formula, symmetry, system, theory, result, lab value
Ir3Te8, R-3, -, r²SCAN+rVV10, total magnetic moment per atom 0.00 μB/atom, -
orthorhombic calcium nickel arsenide (Ca₃Ni₄As₄), "Immm, no. 71", -, r²SCAN, V/N 16.6 Å^3/atom, -
orthorhombic tantalum manganese boride (TaMn₂B₄), "Immm, no. 71", (112) surface plane, r²SCAN, surface energy σ 2.44 J m⁻², -
TiOF, P4/mmm, -, r²SCAN, bulk modulus K 202 GPa, -
3R-niobium disulfide, "R3m, no. 160", -, rev-vdW-DF2, ΔEf -1.13 eV/atom, NbS2 (phase not stated): formation enthalpy -356 kJ/mol (298.15 K)
half-Heusler BiLiMg, "F4̄3m, no. 216", -, r²SCAN, V/N 25.9 Å^3/atom, -
BiMg2InN4, Pmn21, (010) surface, r²SCAN, E_vac − E_VBM 5.16 eV, -
tetragonal AuTl₈ intermetallic, "I4/mmm, no. 139", -, GGA-PBEsol, V/N 27.5 Å^3/atom, -